DFT results

## beta-gallium oxide (C2/m), nitrogen-vacancy pair (N_O–v_O), net charge -1, O site (CN = 4) + O site (CN = 3), symmetry C1
HSE06 at r²SCAN's lattice results
defect bond length d_N-Ga (shortest): 1.857 Å